amorphous oxide of Ga and Zn in the atomic ratio 2:1, O atom (bonded to 2 Ga and 1 Zn at 1.80 to 2.17 Å), defect-free, quenched sample 5
functional: r2SCAN with semicore states
remark: such values missed their lab check; a learned potential made the glass
¹⁷O quadrupolar coupling constant C_Q: 4.02 MHz

amorphous oxide of Ga and Zn in the atomic ratio 5:1, O atom (bonded to 3 Ga; 2.65 Å from the defect) at an O vacancy (charge 0; the missing O was bonded to 3 Ga; nearest metals Ga at 1.4 Å, Ga at 1.6 Å, Ga at 2.0 Å, Ga at 2.8 Å and Zn at 3.1 Å)
functional: HSE06 on r2SCAN geometries
remark: such values missed their lab check; a learned potential made the glass
¹⁷O quadrupolar coupling constant C_Q: 5.87 MHz

amorphous oxide of In and Ga in the atomic ratio 1:5, O atom (bonded to 3 Ga; 3.12 Å from the defect) at interstitial H (charge -1; as H on metal; nearest metals Ga at 1.7 Å, Ga at 1.8 Å, Ga at 2.7 Å, Ga at 3.2 Å and Ga at 3.2 Å)
functional: HSE06 on r2SCAN geometries
remark: such values missed their lab check; a learned potential made the glass; usually not the lowest form at this charge
¹⁷O quadrupolar coupling constant C_Q: 4.26 MHz

amorphous InGaZnO_x (In/Ga/Zn molar ratio 1/3/6), O atom (bonded to 4 Zn; 3.86 Å from the defect) at an O vacancy holding one H (charge -1; as H on metal; the missing O was bonded to 1 Ga and 3 Zn; nearest metals Zn at 1.5 Å, Ga at 1.7 Å, Zn at 2.0 Å, Zn at 2.3 Å and Ga at 3.4 Å)
functional: HSE06 on r2SCAN geometries
remark: such values missed their lab check; a learned potential made the glass; metals trap two of the electrons, and in HSE06 such forms are almost never as stable as charge +1
¹⁷O quadrupolar coupling constant C_Q: 4.43 MHz

Ga2O3 (amorphous), O atom (bonded to 3 Ga at 1.82 to 1.93 Å) (the lower in coupling of 2 such), defect-free, quenched sample 7
functional: r2SCAN with semicore states
remark: such values missed their lab check; a learned potential made the glass
¹⁷O quadrupolar coupling constant C_Q: 3.56 MHz

amorphous oxide of In and Zn in the atomic ratio 1:5, O atom (bonded to 1 In and 3 Zn; 3.46 Å from the defect) at an O vacancy (charge +2; the missing O was bonded to 4 Zn; nearest metals Zn at 1.7 Å, Zn at 2.4 Å, Zn at 2.7 Å, Zn at 2.9 Å and In at 3.1 Å)
functional: LAK on r2SCAN geometries
remark: such values missed their lab check; a learned potential made the glass; includes a lasting rearrangement of the glass
¹⁷O quadrupolar coupling constant C_Q: -2.32 MHz

amorphous InGaZnO_x (In/Ga/Zn molar ratio 2/1/2), O atom (bonded to 2 In, 1 Ga and 1 Zn; 3.91 Å from the defect) at interstitial H (charge -1; as H on metal; nearest metals Zn at 1.7 Å, Zn at 1.7 Å, In at 3.2 Å, In at 3.2 Å and Zn at 3.5 Å)
functional: HSE06 on r2SCAN geometries
remark: such values missed their lab check; a learned potential made the glass; usually not the lowest form at this charge
¹⁷O quadrupolar coupling constant C_Q: -3.83 MHz

amorphous oxide of In and Zn in the atomic ratio 1:2, O atom (bonded to 2 In and 2 Zn; 2.54 Å from the defect) at an O vacancy (charge 0; the missing O was bonded to 2 In and 2 Zn; nearest metals Zn at 2.1 Å, Zn at 2.2 Å, In at 2.3 Å, In at 2.6 Å and Zn at 3.3 Å)
functional: LAK on r2SCAN geometries
remark: such values missed their lab check; a learned potential made the glass; the sign means little, as η is near 1
¹⁷O quadrupolar coupling constant C_Q: 2.82 MHz

amorphous In-Ga oxide (In:Ga = 1:2), O atom (bonded to 3 Ga at 1.86 to 1.95 Å), defect-free, quenched sample 6
functional: r2SCAN with semicore states
remark: such values missed their lab check; a learned potential made the glass
¹⁷O quadrupolar coupling constant C_Q: 5.91 MHz

amorphous oxide of In and Zn in the atomic ratio 1:1, O atom (bonded to 2 In and 2 Zn; 3.13 Å from the defect) at an O vacancy (charge 0; the missing O was bonded to 3 In; nearest metals In at 2.0 Å, In at 2.3 Å, In at 2.6 Å, Zn at 3.2 Å and Zn at 3.3 Å)
functional: HSE06 on r2SCAN geometries
remark: such values missed their lab check; a learned potential made the glass; it may ionize in a larger cell
¹⁷O quadrupolar coupling constant C_Q: 2.84 MHz

low-density amorphous InGaZnO4 (4.75 g/cm³), O atom (bonded to 2 Ga and 1 Zn; to 1 Ga and 2 Zn without the defect; 2.46 Å from the defect) at an O vacancy holding one H (charge +1; as H on metal; the missing O was bonded to 2 In and 1 Ga; nearest metals Ga at 1.7 Å, In at 2.2 Å, In at 2.3 Å, Ga at 3.0 Å and Zn at 3.1 Å)
functional: LAK on r2SCAN geometries
remark: such values missed their lab check; a learned potential made the glass; the sign means little, as η is near 1
¹⁷O quadrupolar coupling constant C_Q: -4.32 MHz

amorphous oxide of Ga and Zn in the atomic ratio 1:2, O atom (bonded to 2 Ga and 2 Zn at 1.94 to 2.05 Å), defect-free, quenched sample 5
functional: LAK on r2SCAN geometries
remark: such values missed their lab check; a learned potential made the glass
¹⁷O quadrupolar coupling constant C_Q: 2.88 MHz